Density: calculated and measured

LiMnAs (P4/nmm). In the lab it is 4.02 g/cm³ (LiMnP type, measured density). Calculations give 4.32 g/cm³ with DFT (PBE), 4.04 g/cm³ with hybrid DFT (HSE06) and 4.17 g/cm³ with DFT (r2SCAN).

CeN (Fm-3m). In the lab it is 7.89 g/cm³ (cubic, 298 K), 8.09 g/cm³ (X-ray density) and 8.076 g/cm³ (X-ray). Calculations give 7.93 g/cm³ with DFT (PBE), 7.81 g/cm³ with DFT (r2SCAN) and 8.39 g/cm³ with DFT (LDA).

NiAl2O4 (Fd-3m). Experiment gives 4.45 g/cm³ (cubic, theoretical density), 4.5 g/cm³ (spinel, X-ray density), 4.52 g/cm³ (spinel, X-ray density) and 4.51 g/cm³ (spinel, X-ray density). Calculations give 4.44 g/cm³ with DFT (r2SCAN) and 4.456 g/cm³ with DFT (PBEsol).

Al2O3 (Pna21). Measurements give 3.72 g/cm³ (κ). Calculations give 3.658 g/cm³ with DFT (PBE), 3.74 g/cm³ with DFT (PBEsol) and 3.77 g/cm³ with DFT (r2SCAN).

MnP-type RhSi. Experiment gives 8.071 g/cm³ (MnP type, X-ray density). Calculations give 8.06 g/cm³ with DFT (PBEsol), 7.817 g/cm³ with DFT (PBE) and 7.96 g/cm³ with DFT (r2SCAN).

NaPF6 (Fm-3m). Measurements give 2.505 g/cm³ (cubic) and 2.369 g/cm³ (298 K). Calculations give 2.39 g/cm³ with DFT (r2SCAN), 2.23 g/cm³ with DFT (PBE) and 2.313 g/cm³ with DFT (PBEsol).

312 MAX phase Hf3SnC2. In the lab it is 12.3 g/cm³ (theoretical density from lattice parameters). Calculations give 11.94 g/cm³ with DFT (r2SCAN).

4H-CdI2 (P63mc). Measurements give 5.67 g/cm³. Calculations give 5.58 g/cm³ with HSEsol, 5.53 g/cm³ with r²SCAN+D4 and 5.65 g/cm³ with r²SCAN+rVV10.